Compound; Space group; Case; Functional; Formation energy per atom [eV atom⁻¹]
Pb3SeTe2; C2/m, No. 12; ordered, space group C2/m; MACE-MPA-0 (machine-learned potential); -0.47